Relaxed structures from a DFT study of SiH3CH3 adsorbed on Ni/Si-terminated NiSi(111) precovered with 1.9 Me-amd per nm²

They can include metastable forms and reference structures, such as a clean host or a free molecule. Learned potentials proposed many of the starting structures, and made any amorphous part.

A slab (C13H33N6Ni56Si65), relaxed in rev-vdW-DF2 with the first 68 atoms held:
173
Lattice="12.7812 0 0 -2.3901 12.0786 0 0 0 27.5" pbc="T T F"
Si 12.391 1.375 6
Si 5.402 4.395 6
Si 11.195 7.415 6
Si 4.207 10.434 6
Ni 7.761 0.351 6.214
Ni 0.773 3.371 6.214
Ni 6.566 6.391 6.214
Ni -0.422 9.41 6.214
Si 2.795 2.331 6.349
Si 8.588 5.351 6.349
Si 1.6 8.37 6.349
Si 7.393 11.39 6.349
Si 8.068 2.721 6.425
Si 1.08 5.741 6.425
Si 6.873 8.76 6.425
Si -0.115 11.78 6.425
Ni 10.09 1.681 6.56
Ni 3.102 4.701 6.56
Ni 8.895 7.721 6.56
Ni 1.907 10.74 6.56
Si 5.46 0.657 6.774
Si 11.253 3.677 6.774
Si 4.265 6.697 6.774
Si 10.058 9.716 6.774
Ni 4.741 2.824 7.511
Ni 10.534 5.844 7.511
Ni 3.546 8.863 7.511
Ni 9.339 11.883 7.511
Ni 1.213 1.257 7.78
Ni 7.007 4.277 7.78
Ni 0.018 7.296 7.78
Ni 5.811 10.316 7.78
Si 7.483 0.404 8.517
Si 0.494 3.424 8.517
Si 6.288 6.443 8.517
Si -0.701 9.463 8.517
Ni 8.646 2.4 8.731
Ni 1.658 5.42 8.731
Ni 7.451 8.439 8.731
Ni 0.463 11.459 8.731
Si 10.668 1.36 8.866
Si 3.16 1.75 8.942
Si 3.68 4.379 8.866
Si 8.953 4.77 8.942
Si 9.473 7.399 8.866
Si 1.965 7.789 8.942
Si 2.485 10.419 8.866
Si 7.758 10.809 8.942
Ni 5.182 0.71 9.077
Ni 10.975 3.73 9.077
Ni 3.987 6.749 9.077
Ni 9.78 9.769 9.077
Si 6.345 2.706 9.291
Si -0.643 5.725 9.291
Si 5.15 8.745 9.291
Si -1.838 11.765 9.291
Ni -0.167 1.853 10.028
Ni 5.627 4.873 10.028
Ni -1.362 7.892 10.028
Ni 4.432 10.912 10.028
Ni 9.087 0.286 10.296
Ni 2.099 3.305 10.296
Ni 7.892 6.325 10.296
Ni 0.903 9.345 10.296
Si 8.368 2.453 11.033
Si 1.38 5.472 11.033
Si 7.173 8.492 11.033
Si 0.185 11.512 11.033
Ni 3.741 1.446 11.249
Ni 9.543 4.471 11.248
Ni 2.51 7.49 11.286
Ni 8.337 10.479 11.261
Si 5.757 0.378 11.411
Si 11.511 3.374 11.406
Si 4.526 6.42 11.405
Si 10.346 9.409 11.423
Si 11.035 0.744 11.459
Si 4.021 3.828 11.485
Si 9.866 6.796 11.47
Ni 4.834 8.781 11.526
Si 2.832 9.861 11.459
Ni 6.048 2.756 11.6
Ni -0.906 5.735 11.598
Ni -2.106 11.768 11.552
Si 1.466 1.701 11.708
Si 7.277 4.707 11.708
Si 0.217 7.784 11.768
Si 6.035 10.775 11.796
Ni 7.699 0.868 12.539
Ni 0.63 3.89 12.581
Ni 6.438 6.908 12.611
Ni -0.548 9.996 12.68
Ni 8.703 8.264 12.825
Ni 1.761 11.424 12.839
Ni 9.952 2.26 12.853
Ni 2.994 5.418 12.917
Si 8.03 10.34 13.649
Ni 11.575 0.326 13.689
Si 3.377 1.386 13.654
Ni 4.452 3.46 13.732
Si 9.196 4.298 13.655
Ni 10.334 6.358 13.721
Si 2.146 7.434 13.683
Ni 3.316 9.497 13.682
Ni 1.065 1.545 13.837
Ni 6.854 4.437 13.832
Si 5.383 8.561 13.772
Ni -0.171 7.741 13.945
Si 10.6 8.756 13.941
Si 6.331 2.243 13.973
Si 11.877 2.642 14.004
Si -0.238 5.506 14.034
Ni 5.683 10.748 14.021
Si 3.711 11.876 14.008
Si 5.018 5.737 14.087
Si 9.361 0.507 14.223
Si 2.222 3.626 14.2
Si 8.014 6.443 14.196
Si 1.091 9.701 14.236
Si -1.589 11.388 14.153
N 11.923 3.396 15.606
C 0.125 4.513 15.73
N 1.506 3.994 15.768
N 5.18 6.331 15.862
N 7.5 6.87 15.923
N 0.876 10.125 16.022
N -1.27 11.116 16.01
H 3.226 5.593 16.066
H 12.095 0.081 16.161
H 9.548 7.146 16.223
H 2.922 9.721 16.179
H 10.305 2.31 16.352
H 10.066 4.07 16.439
C 10.825 3.263 16.544
C 6.265 6.834 16.477
H 7.674 1.527 16.644
C 3.933 6.216 16.63
C 8.608 7.382 16.743
C -0.228 10.579 16.651
H 2.858 2.77 16.803
H 3.461 7.202 16.775
C 2.053 9.815 16.848
C 10.384 11.599 16.822
C -0.148 5.426 16.922
H -1.153 5.866 16.853
H 0.58 6.252 16.9
H 8.556 8.48 16.853
C 1.886 3.26 16.97
H 1.143 2.476 17.216
H 5.169 10.578 17.312
H 9.808 10.765 17.256
H 1.938 8.862 17.394
H 0.328 0.195 17.624
H 11.179 3.251 17.588
H 4.104 5.741 17.608
H 2.264 10.625 17.562
C 7.591 1.276 17.712
H 8.634 6.909 17.736
H 7.349 11.555 17.709
H 1.99 3.927 17.845
H -0.06 4.906 17.891
C 6.106 7.402 17.865
H 6.526 1.328 17.985
H 5.08 7.735 18.044
H 6.764 8.266 18.009
Si 5.897 11.648 18.056
C -0.294 10.463 18.154
H 8.131 2.043 18.29
H 0.381 9.689 18.53
H -1.312 10.213 18.476
H 6.361 6.653 18.634
H -0.022 11.416 18.638
H 5.775 11.342 19.522

A slab (C13H33N6Ni56Si65), relaxed in rev-vdW-DF2 with the first 68 atoms held:
173
Lattice="12.7812 0 0 -2.3901 12.0786 0 0 0 27.5" pbc="T T F"
Si 12.391 1.375 6
Si 5.402 4.395 6
Si 11.195 7.415 6
Si 4.207 10.434 6
Ni 7.761 0.351 6.214
Ni 0.773 3.371 6.214
Ni 6.566 6.391 6.214
Ni -0.422 9.41 6.214
Si 2.795 2.331 6.349
Si 8.588 5.351 6.349
Si 1.6 8.37 6.349
Si 7.393 11.39 6.349
Si 8.068 2.721 6.425
Si 1.08 5.741 6.425
Si 6.873 8.76 6.425
Si -0.115 11.78 6.425
Ni 10.09 1.681 6.56
Ni 3.102 4.701 6.56
Ni 8.895 7.721 6.56
Ni 1.907 10.74 6.56
Si 5.46 0.657 6.774
Si 11.253 3.677 6.774
Si 4.265 6.697 6.774
Si 10.058 9.716 6.774
Ni 4.741 2.824 7.511
Ni 10.534 5.844 7.511
Ni 3.546 8.863 7.511
Ni 9.339 11.883 7.511
Ni 1.213 1.257 7.78
Ni 7.007 4.277 7.78
Ni 0.018 7.296 7.78
Ni 5.811 10.316 7.78
Si 7.483 0.404 8.517
Si 0.494 3.424 8.517
Si 6.288 6.443 8.517
Si -0.701 9.463 8.517
Ni 8.646 2.4 8.731
Ni 1.658 5.42 8.731
Ni 7.451 8.439 8.731
Ni 0.463 11.459 8.731
Si 10.668 1.36 8.866
Si 3.16 1.75 8.942
Si 3.68 4.379 8.866
Si 8.953 4.77 8.942
Si 9.473 7.399 8.866
Si 1.965 7.789 8.942
Si 2.485 10.419 8.866
Si 7.758 10.809 8.942
Ni 5.182 0.71 9.077
Ni 10.975 3.73 9.077
Ni 3.987 6.749 9.077
Ni 9.78 9.769 9.077
Si 6.345 2.706 9.291
Si -0.643 5.725 9.291
Si 5.15 8.745 9.291
Si -1.838 11.765 9.291
Ni -0.167 1.853 10.028
Ni 5.627 4.873 10.028
Ni -1.362 7.892 10.028
Ni 4.432 10.912 10.028
Ni 9.087 0.286 10.296
Ni 2.099 3.305 10.296
Ni 7.892 6.325 10.296
Ni 0.903 9.345 10.296
Si 8.368 2.453 11.033
Si 1.38 5.472 11.033
Si 7.173 8.492 11.033
Si 0.185 11.512 11.033
Ni 3.738 1.447 11.242
Ni 8.335 10.475 11.215
Ni 9.529 4.467 11.251
Ni 2.534 7.493 11.288
Si 5.75 0.375 11.401
Si 11.511 3.386 11.407
Si 4.531 6.407 11.416
Si 10.372 9.426 11.429
Si 2.876 9.828 11.425
Si 11.015 0.772 11.47
Si 4.036 3.805 11.457
Si 9.848 6.802 11.502
Ni 6.042 2.731 11.556
Ni -0.916 5.744 11.607
Ni 4.906 8.757 11.572
Ni -2.121 11.786 11.578
Si 1.461 1.698 11.729
Si 7.264 4.719 11.741
Si 0.239 7.771 11.768
Si 6.042 10.809 11.768
Ni 0.643 3.878 12.58
Ni 6.457 6.907 12.575
Ni -0.472 9.963 12.615
Ni 7.607 0.912 12.655
Ni 2.928 5.329 12.848
Ni 8.731 8.372 12.828
Ni 1.787 11.379 12.781
Ni 9.931 2.324 12.865
Si 3.394 1.329 13.636
Ni 3.466 9.341 13.605
Si 7.953 10.422 13.589
Ni 11.48 0.413 13.689
Ni 4.465 3.42 13.702
Si 9.2 4.41 13.66
Si 2.16 7.365 13.674
Ni 10.38 6.466 13.759
Ni 1.068 1.48 13.871
Si 6.482 2.449 13.881
Ni 6.863 4.643 13.879
Ni 5.627 10.78 13.94
Si 11.897 2.681 13.999
Si -0.149 5.563 14.022
Si 4.875 5.723 14.018
Ni -0.108 7.799 13.961
Si 5.684 8.559 13.98
Si 10.672 8.848 13.997
Si -1.802 11.339 13.978
Si 2.233 3.576 14.213
Si 8.096 6.653 14.232
Si 1.292 9.695 14.226
Si 3.543 11.612 14.171
Si 9.299 0.543 14.266
N 11.941 3.454 15.58
N 4.959 6.537 15.581
C 0.164 4.545 15.717
C 5.981 7.62 15.699
N 1.534 3.995 15.768
N 7.352 7.084 15.772
N 3.029 11.842 15.948
N 1.227 10.3 15.972
H 7.251 0.729 16.238
H 10.344 2.349 16.345
H 3.261 5.561 16.309
H -0.148 8.753 16.279
C 10.869 3.298 16.545
H 10.115 4.11 16.48
C 3.875 6.442 16.545
H 3.199 7.323 16.51
C 1.968 11.273 16.543
H 8.619 9.398 16.64
H 4.676 9.008 16.738
C 6.286 0.633 16.758
H 2.871 2.778 16.829
H -1.092 5.941 16.815
H 6.399 9.41 16.816
C 0.2 9.656 16.804
H 9.771 10.735 16.795
H 5.859 1.643 16.875
C -0.104 5.464 16.905
H 8.717 5.958 16.899
H 0.655 6.261 16.908
C 5.683 8.579 16.85
H -0.676 10.31 16.944
C 1.89 3.257 16.977
C 7.713 6.396 17.009
H 1.152 2.463 17.203
H 7.005 5.577 17.242
C 9.06 10.11 17.356
H 11.253 3.26 17.577
H 4.256 6.339 17.575
H 6.486 0.192 17.745
H 8.262 10.769 17.729
H 5.75 8.095 17.838
H 0.598 9.354 17.783
H 1.971 3.924 17.854
H -0.059 4.939 17.873
H 7.742 7.088 17.867
C 1.578 11.738 17.924
H 0.488 11.721 18.041
H 4.313 0.681 18.109
H 10.779 8.101 18.249
H 2.005 11.088 18.706
Si 9.893 9.193 18.76
H 10.741 10.114 19.582
H 8.887 8.571 19.676

A slab (C13H33N6Ni56Si65), relaxed in rev-vdW-DF2 with the first 68 atoms held:
173
Lattice="12.7812 0 0 -2.3901 12.0786 0 0 0 27.5" pbc="T T F"
Si 12.391 1.375 6
Si 5.402 4.395 6
Si 11.195 7.415 6
Si 4.207 10.434 6
Ni 7.761 0.351 6.214
Ni 0.773 3.371 6.214
Ni 6.566 6.391 6.214
Ni -0.422 9.41 6.214
Si 2.795 2.331 6.349
Si 8.588 5.351 6.349
Si 1.6 8.37 6.349
Si 7.393 11.39 6.349
Si 8.068 2.721 6.425
Si 1.08 5.741 6.425
Si 6.873 8.76 6.425
Si -0.115 11.78 6.425
Ni 10.09 1.681 6.56
Ni 3.102 4.701 6.56
Ni 8.895 7.721 6.56
Ni 1.907 10.74 6.56
Si 5.46 0.657 6.774
Si 11.253 3.677 6.774
Si 4.265 6.697 6.774
Si 10.058 9.716 6.774
Ni 4.741 2.824 7.511
Ni 10.534 5.844 7.511
Ni 3.546 8.863 7.511
Ni 9.339 11.883 7.511
Ni 1.213 1.257 7.78
Ni 7.007 4.277 7.78
Ni 0.018 7.296 7.78
Ni 5.811 10.316 7.78
Si 7.483 0.404 8.517
Si 0.494 3.424 8.517
Si 6.288 6.443 8.517
Si -0.701 9.463 8.517
Ni 8.646 2.4 8.731
Ni 1.658 5.42 8.731
Ni 7.451 8.439 8.731
Ni 0.463 11.459 8.731
Si 10.668 1.36 8.866
Si 3.16 1.75 8.942
Si 3.68 4.379 8.866
Si 8.953 4.77 8.942
Si 9.473 7.399 8.866
Si 1.965 7.789 8.942
Si 2.485 10.419 8.866
Si 7.758 10.809 8.942
Ni 5.182 0.71 9.077
Ni 10.975 3.73 9.077
Ni 3.987 6.749 9.077
Ni 9.78 9.769 9.077
Si 6.345 2.706 9.291
Si -0.643 5.725 9.291
Si 5.15 8.745 9.291
Si -1.838 11.765 9.291
Ni -0.167 1.853 10.028
Ni 5.627 4.873 10.028
Ni -1.362 7.892 10.028
Ni 4.432 10.912 10.028
Ni 9.087 0.286 10.296
Ni 2.099 3.305 10.296
Ni 7.892 6.325 10.296
Ni 0.903 9.345 10.296
Si 8.368 2.453 11.033
Si 1.38 5.472 11.033
Si 7.173 8.492 11.033
Si 0.185 11.512 11.033
Ni 3.728 1.453 11.248
Ni 9.539 4.471 11.248
Ni 8.318 10.476 11.244
Ni 2.525 7.492 11.286
Si 5.741 0.384 11.392
Si 11.519 3.387 11.408
Si 4.533 6.413 11.415
Si 10.345 9.413 11.436
Si 2.845 9.86 11.425
Si 11.017 0.766 11.458
Si 4.023 3.824 11.479
Si 9.853 6.807 11.499
Ni 4.848 8.772 11.519
Ni 6.045 2.753 11.593
Ni -0.914 5.744 11.604
Ni -2.125 11.779 11.58
Si 1.451 1.702 11.729
Si 7.275 4.714 11.711
Si 0.233 7.77 11.764
Si 6.02 10.794 11.809
Ni 7.656 0.893 12.551
Ni 0.642 3.888 12.588
Ni 6.45 6.914 12.614
Ni -0.489 9.958 12.606
Ni 1.773 11.405 12.805
Ni 9.944 2.306 12.855
Ni 2.991 5.392 12.91
Ni 8.722 8.322 12.865
Si 3.385 1.354 13.639
Ni 3.378 9.433 13.606
Si 7.943 10.389 13.633
Ni 11.476 0.394 13.68
Ni 4.451 3.441 13.734
Si 9.222 4.349 13.66
Si 2.157 7.406 13.673
Ni 6.862 4.435 13.832
Ni 10.351 6.422 13.759
Si 5.487 8.619 13.75
Ni 1.065 1.477 13.875
Si 6.318 2.217 13.915
Si 11.896 2.669 14.003
Si -0.196 5.545 14.035
Ni -0.125 7.779 13.955
Si 10.661 8.834 13.989
Ni 5.588 10.809 14.023
Si -1.804 11.328 13.978
Si 5.014 5.718 14.071
Si 9.291 0.549 14.237
Si 2.222 3.604 14.211
Si 8.019 6.46 14.199
Si 1.212 9.71 14.243
Si 3.494 11.721 14.258
N 11.936 3.433 15.597
C 0.147 4.538 15.731
N 1.525 4.01 15.776
N 5.147 6.376 15.824
N 7.48 6.865 15.924
H 3.176 5.686 16.041
N 1.115 10.287 16.001
N 2.925 11.821 16.046
H 10.27 2.395 16.303
H 9.53 7.051 16.271
H -0.225 8.71 16.287
H 7.141 0.692 16.395
C 6.232 6.877 16.446
C 10.832 3.315 16.529
H 10.112 4.159 16.451
C 3.878 6.347 16.567
H 3.421 7.352 16.613
C 1.842 11.259 16.597
H 11.855 0.135 16.695
H 2.877 2.796 16.818
H -1.113 5.915 16.847
C 8.591 7.337 16.768
C 0.077 9.631 16.81
C 6.16 0.603 16.885
C -0.121 5.447 16.928
H 0.631 6.251 16.928
H 8.59 8.438 16.862
H -0.825 10.259 16.911
H 5.742 1.619 16.99
C 1.891 3.263 16.975
H 1.162 2.458 17.195
H 6.908 10.627 17.314
H 11.182 3.249 17.573
H 4.016 5.955 17.586
C 9.368 11.88 17.741
H 8.569 6.874 17.765
C 6.043 7.493 17.809
H 0.454 9.355 17.807
H 9.92 10.933 17.844
H 6.323 0.161 17.879
H 1.968 3.921 17.86
H -0.065 4.915 17.892
H 5.055 7.959 17.889
H 6.79 8.268 18.002
H 0.302 11.73 18.024
C 1.396 11.732 17.96
H 9.189 0.832 18.121
H 4.135 0.672 18.155
Si 7.568 11.632 18.202
H 12.233 0.551 18.393
H 6.124 6.734 18.606
H 1.78 11.082 18.765
H 7.462 11.133 19.613

A slab (C13H33N6Ni56Si65), relaxed in rev-vdW-DF2 with the first 68 atoms held:
173
Lattice="12.7812 0 0 -2.3901 12.0786 0 0 0 27.5" pbc="T T F"
Si 12.391 1.375 6
Si 5.402 4.395 6
Si 11.195 7.415 6
Si 4.207 10.434 6
Ni 7.761 0.351 6.214
Ni 0.773 3.371 6.214
Ni 6.566 6.391 6.214
Ni -0.422 9.41 6.214
Si 2.795 2.331 6.349
Si 8.588 5.351 6.349
Si 1.6 8.37 6.349
Si 7.393 11.39 6.349
Si 8.068 2.721 6.425
Si 1.08 5.741 6.425
Si 6.873 8.76 6.425
Si -0.115 11.78 6.425
Ni 10.09 1.681 6.56
Ni 3.102 4.701 6.56
Ni 8.895 7.721 6.56
Ni 1.907 10.74 6.56
Si 5.46 0.657 6.774
Si 11.253 3.677 6.774
Si 4.265 6.697 6.774
Si 10.058 9.716 6.774
Ni 4.741 2.824 7.511
Ni 10.534 5.844 7.511
Ni 3.546 8.863 7.511
Ni 9.339 11.883 7.511
Ni 1.213 1.257 7.78
Ni 7.007 4.277 7.78
Ni 0.018 7.296 7.78
Ni 5.811 10.316 7.78
Si 7.483 0.404 8.517
Si 0.494 3.424 8.517
Si 6.288 6.443 8.517
Si -0.701 9.463 8.517
Ni 8.646 2.4 8.731
Ni 1.658 5.42 8.731
Ni 7.451 8.439 8.731
Ni 0.463 11.459 8.731
Si 10.668 1.36 8.866
Si 3.16 1.75 8.942
Si 3.68 4.379 8.866
Si 8.953 4.77 8.942
Si 9.473 7.399 8.866
Si 1.965 7.789 8.942
Si 2.485 10.419 8.866
Si 7.758 10.809 8.942
Ni 5.182 0.71 9.077
Ni 10.975 3.73 9.077
Ni 3.987 6.749 9.077
Ni 9.78 9.769 9.077
Si 6.345 2.706 9.291
Si -0.643 5.725 9.291
Si 5.15 8.745 9.291
Si -1.838 11.765 9.291
Ni -0.167 1.853 10.028
Ni 5.627 4.873 10.028
Ni -1.362 7.892 10.028
Ni 4.432 10.912 10.028
Ni 9.087 0.286 10.296
Ni 2.099 3.305 10.296
Ni 7.892 6.325 10.296
Ni 0.903 9.345 10.296
Si 8.368 2.453 11.033
Si 1.38 5.472 11.033
Si 7.173 8.492 11.033
Si 0.185 11.512 11.033
Ni 3.738 1.446 11.243
Ni 8.334 10.476 11.215
Ni 9.529 4.466 11.251
Ni 2.534 7.493 11.289
Si 5.749 0.373 11.404
Si 11.512 3.388 11.406
Si 4.531 6.407 11.417
Si 10.372 9.427 11.428
Si 2.876 9.827 11.428
Si 11.015 0.774 11.466
Si 4.036 3.805 11.458
Si 9.85 6.802 11.498
Ni 6.04 2.728 11.555
Ni -0.915 5.744 11.607
Ni 4.906 8.757 11.575
Ni -2.122 11.787 11.576
Si 1.462 1.697 11.729
Si 7.262 4.718 11.744
Si 0.239 7.771 11.768
Si 6.041 10.81 11.768
Ni 0.644 3.877 12.581
Ni 6.457 6.907 12.576
Ni -0.472 9.962 12.612
Ni 7.606 0.913 12.654
Ni 8.733 8.374 12.822
Ni 1.786 11.376 12.782
Ni 9.933 2.324 12.863
Ni 2.929 5.329 12.851
Si 3.396 1.329 13.637
Ni 3.463 9.336 13.611
Si 7.951 10.419 13.591
Ni 11.478 0.412 13.685
Ni 4.467 3.421 13.705
Si 9.203 4.406 13.659
Si 2.156 7.363 13.675
Ni 10.386 6.464 13.754
Ni 1.069 1.476 13.87
Si 6.486 2.454 13.88
Ni 6.864 4.649 13.886
Ni 5.623 10.779 13.941
Si 11.899 2.678 13.996
Si -0.146 5.562 14.022
Si 4.873 5.726 14.025
Ni -0.112 7.797 13.96
Si 5.689 8.558 13.985
Si 10.669 8.851 14.004
Si -1.808 11.335 13.973
Si 2.234 3.576 14.213
Si 8.108 6.649 14.217
Si 1.284 9.692 14.229
Si 3.537 11.604 14.177
Si 9.297 0.543 14.261
N 11.945 3.447 15.579
N 4.962 6.545 15.589
C 0.164 4.541 15.717
C 6.002 7.613 15.701
N 1.537 3.998 15.771
N 7.363 7.059 15.752
N 1.199 10.31 15.974
N 3.017 11.835 15.953
H 7.253 0.69 16.254
H 10.356 2.33 16.341
H 3.227 5.623 16.301
H -0.187 8.776 16.284
H 8.798 10.068 16.443
C 10.881 3.277 16.55
H 10.124 4.087 16.5
C 3.865 6.487 16.542
H 3.218 7.388 16.498
C 1.943 11.284 16.541
C 6.281 0.617 16.765
H 2.875 2.782 16.829
H -1.099 5.93 16.814
H 4.762 9.055 16.752
H 6.507 9.362 16.838
C 0.151 9.69 16.797
H 5.872 1.635 16.869
C -0.109 5.458 16.907
H 8.789 6.01 16.868
H 0.648 6.258 16.912
C 5.744 8.571 16.862
H -0.728 10.35 16.904
C 1.891 3.254 16.977
C 7.822 6.511 17.021
H 1.156 2.454 17.195
H 10.093 11.947 17.306
H 7.11 5.766 17.424
H 11.272 3.224 17.579
H 4.231 6.372 17.576
Si 9.009 10.963 17.619
H 6.463 0.18 17.758
H 7.973 7.3 17.78
H 5.781 8.071 17.845
H 0.53 9.409 17.791
H 1.966 3.916 17.857
H -0.063 4.931 17.874
H 7.749 11.723 17.895
C 1.534 11.776 17.907
H 0.441 11.791 17.995
H 4.292 0.712 18.088
H 1.924 11.125 18.708
H 10.386 9.336 18.918
C 9.486 9.935 19.124
H 8.678 9.239 19.393
H 9.69 10.57 19.998

A slab (C13H33N6Ni56Si65), relaxed in rev-vdW-DF2 with the first 68 atoms held:
173
Lattice="12.7812 0 0 -2.3901 12.0786 0 0 0 27.5" pbc="T T F"
Si 12.391 1.375 6
Si 5.402 4.395 6
Si 11.195 7.415 6
Si 4.207 10.434 6
Ni 7.761 0.351 6.214
Ni 0.773 3.371 6.214
Ni 6.566 6.391 6.214
Ni -0.422 9.41 6.214
Si 2.795 2.331 6.349
Si 8.588 5.351 6.349
Si 1.6 8.37 6.349
Si 7.393 11.39 6.349
Si 8.068 2.721 6.425
Si 1.08 5.741 6.425
Si 6.873 8.76 6.425
Si -0.115 11.78 6.425
Ni 10.09 1.681 6.56
Ni 3.102 4.701 6.56
Ni 8.895 7.721 6.56
Ni 1.907 10.74 6.56
Si 5.46 0.657 6.774
Si 11.253 3.677 6.774
Si 4.265 6.697 6.774
Si 10.058 9.716 6.774
Ni 4.741 2.824 7.511
Ni 10.534 5.844 7.511
Ni 3.546 8.863 7.511
Ni 9.339 11.883 7.511
Ni 1.213 1.257 7.78
Ni 7.007 4.277 7.78
Ni 0.018 7.296 7.78
Ni 5.811 10.316 7.78
Si 7.483 0.404 8.517
Si 0.494 3.424 8.517
Si 6.288 6.443 8.517
Si -0.701 9.463 8.517
Ni 8.646 2.4 8.731
Ni 1.658 5.42 8.731
Ni 7.451 8.439 8.731
Ni 0.463 11.459 8.731
Si 10.668 1.36 8.866
Si 3.16 1.75 8.942
Si 3.68 4.379 8.866
Si 8.953 4.77 8.942
Si 9.473 7.399 8.866
Si 1.965 7.789 8.942
Si 2.485 10.419 8.866
Si 7.758 10.809 8.942
Ni 5.182 0.71 9.077
Ni 10.975 3.73 9.077
Ni 3.987 6.749 9.077
Ni 9.78 9.769 9.077
Si 6.345 2.706 9.291
Si -0.643 5.725 9.291
Si 5.15 8.745 9.291
Si -1.838 11.765 9.291
Ni -0.167 1.853 10.028
Ni 5.627 4.873 10.028
Ni -1.362 7.892 10.028
Ni 4.432 10.912 10.028
Ni 9.087 0.286 10.296
Ni 2.099 3.305 10.296
Ni 7.892 6.325 10.296
Ni 0.903 9.345 10.296
Si 8.368 2.453 11.033
Si 1.38 5.472 11.033
Si 7.173 8.492 11.033
Si 0.185 11.512 11.033
Ni 3.751 1.45 11.238
Ni 8.334 10.481 11.22
Ni 9.491 4.476 11.287
Ni 2.538 7.494 11.312
Si 5.766 0.379 11.402
Si 11.499 3.394 11.412
Si 4.554 6.409 11.421
Si 10.388 9.452 11.42
Si 2.876 9.827 11.408
Si 10.999 0.793 11.508
Si 4.052 3.8 11.46
Ni -0.968 5.756 11.526
Si 9.821 6.846 11.455
Ni 6.051 2.728 11.557
Ni 4.902 8.762 11.557
Ni -2.12 11.815 11.6
Si 1.476 1.692 11.704
Si 7.202 4.76 11.794
Si 0.232 7.751 11.789
Si 6.04 10.807 11.774
Ni 0.628 3.901 12.62
Ni -0.449 9.949 12.611
Ni 7.605 0.927 12.706
Ni 6.447 6.995 12.703
Ni 2.884 5.265 12.833
Ni 8.758 8.413 12.832
Ni 1.8 11.362 12.77
Ni 9.978 2.385 12.953
Si 3.403 1.288 13.624
Ni 3.455 9.356 13.605
Si 7.978 10.452 13.602
Ni 11.493 0.447 13.726
Ni 4.446 3.392 13.722
Si 9.156 4.435 13.684
Ni 10.336 6.506 13.686
Si 2.228 7.358 13.693
Ni 1.083 1.427 13.845
Si -0.344 5.62 13.763
Si 6.529 2.546 13.862
Si 4.794 5.762 13.905
Ni 5.648 10.739 13.947
Ni 6.814 4.758 13.993
Ni -0.057 7.806 14.025
Si 10.711 8.87 13.998
Si -1.822 11.315 13.985
Si 12.008 2.712 14.071
Si 5.529 8.497 14.127
Si 3.577 11.632 14.125
Si 2.168 3.449 14.219
Si 8.111 6.706 14.247
Si 9.301 0.533 14.297
Si 1.296 9.717 14.25
N 12.117 3.295 15.852
N 1.635 3.902 15.934
N 3.058 11.915 15.902
N 7.881 7.146 16.028
N 5.713 8.072 15.982
N 1.241 10.39 15.982
H 10.247 2.39 16.088
H 3.874 9.053 16.107
H 7.289 0.778 16.199
H 9.937 6.842 16.231
H 3.672 4.227 16.258
H -0.117 8.854 16.368
C 0.393 3.849 16.47
C 1.973 11.397 16.503
C 10.876 3.121 16.617
C 6.738 7.526 16.639
C 6.306 0.731 16.69
H 5.897 1.755 16.738
H 10.304 4.063 16.679
H 9.385 11.936 16.653
C 2.718 4.465 16.751
H 2.644 5.566 16.815
C 4.535 8.471 16.765
C 0.191 9.807 16.828
C 9.045 6.849 16.875
H -0.704 10.451 16.874
H 3.968 7.592 17.116
H 6.651 10.574 17.206
H 8.967 5.859 17.359
H 9.679 10.389 17.468
H 11.072 2.732 17.627
H 9.181 7.624 17.646
H 4.818 9.097 17.625
C 9.287 11.408 17.616
H 6.463 0.342 17.708
H 2.734 4.036 17.765
C 0.191 4.468 17.831
H 0.557 9.603 17.846
C 1.536 11.979 17.826
H 4.261 0.938 17.923
H 0.81 5.366 17.939
H 0.442 11.967 17.9
H -0.853 4.761 17.979
C 6.598 7.289 18.123
Si 7.496 11.346 18.162
H 9.305 0.637 18.319
H 5.588 6.927 18.352
H 9.914 11.916 18.366
H 7.313 6.544 18.481
H 0.467 3.771 18.641
H 6.751 8.218 18.697
H 1.937 11.411 18.682
H 7.396 10.675 19.505
